First-principles data

Compound, Symmetry, System, Theory, Remark, Result
transition state in the aqueous oxidation of the Si-H bond of Si(GeH3)3-H (a cluster model of SiGe) by peracetic acid, -, "3 further explicit waters, etchant at 1 mol/L, one-step oxidation; at this point: Si-O forms, H-O forms, Si-H breaks, O-O breaks and H transfer", ωB97M-V/SMD//B3LYP-D4, "probably too high, as this functional overestimates saddles with a long O-O bond", WBI of the Si–H bond to the leaving group 0.64; partial charge on the central Si from IAO population analysis 0.17 e; leaving-hydrogen IAO charge 0.00 e; forming-bond Si–O Wiberg index 0.11
α-aluminium oxide, -, "antimony-on-aluminum substitution, charge -3, spin 1/2, about C1 symmetry, nucleus: Sb with 3 O at 2.12 to 2.34 Å, part of the defect and with the most spin", HSE06, this charge is never the stable one; the isotropic part lacks core polarization, A_iso(¹²¹Sb) -402 MHz; b(¹²¹Sb) (hyperfine convention A∥ = a + 2b) 457 MHz
the product complex of the gas-phase protolysis Rh(CH2CHCHCH2)Cp + N2H4 → Rh(CH2CHCHCH2)(NH2NH) + CpH, -, singlet, ωB97X-D3(BJ), -, relative entropy at 298 K and 1 bar (vs. separated reactants) -180.7 J/(mol K); Hirshfeld group charge Q of the atoms originating from the first reactant 0.01 e
Na2Ca2Ta3O10, I4/mmm, r2SCAN structure, r2SCAN + Boltzmann transport with a constant mean free path, not checked against measurements, "three-axis-averaged transverse orbital Δρ/ρ(0) at Bℓ = 100 T nm (ℓ the mean free path) 0.76 %; three-axis-averaged transverse orbital Δρ/ρ(0) at Bℓ = 1000 T nm (ℓ the mean free path) 50 %; relative resistivity change from orbital motion in a longitudinal magnetic field, averaged over three axes at Bℓ = 100 T nm 0.15 %; relative resistivity change from orbital motion in a longitudinal magnetic field, averaged over three axes at Bℓ = 1000 T nm 2.6 %"
rutile-structured TiO2 with 4 gallium substituted for titanium and 2 missing oxygen atoms per 8 formula units, -, "stress-free P1 cell, most stable atomic arrangement found, axes from the ideal rutile unit cell (a ≤ b)", r2SCAN+rVV10, not checked against measurements; the rutile cell is probably only metastable; undoped rutile TiO2 comes out much too soft; includes local shifts around the defects, average polar displacement of Ti along a 0.056 angstrom; mean polar off-centring of titanium along the b axis 0.067 angstrom; polar displacement parallel to c averaged over titanium sites 0.077 angstrom; polarization P from ionic displacements and formal charges 8.9 μC cm⁻²
second intermediate in the aqueous cleavage of the Si-O bond of SiF3-OSi(NH2)3 (a cluster model of silicon oxynitride) by acid hydrolysis with H3O⁺, -, "3 further explicit waters, etchant at 1 mol/L, associative path; at this point: adduct", ωB97M-V/SMD//B3LYP-D4, -, WBI of the Si–O bond to the leaving group 0.61; partial charge on the central Si from IAO population analysis 2.02 e; leaving-oxygen IAO charge -1.00 e
the gas-phase dissociative electron attachment e⁻ + AlEt2 → AlEt + C2H5⁻, -, -, ωB97M-V//ωB97X-D3(BJ), not checked against measurements, minimum energy thermochemically required for the reaction at 0 K 1.79 eV
α-PbO2-type TiO2 with 1 Sc for Ti and 1 Cl for O in 8 formula units, -, "lowest arrangement found, stress-free", HSE06 on r2SCAN+rVV10 geometries, the same calculation in r2SCAN+rVV10 missed its lab check; these methods wrongly put other TiO2 phases below rutile; the α-PbO2-type cell's phonons weren't tested, ΔE_tot w.r.t. the rutile-type phase 59.1 meV per formula unit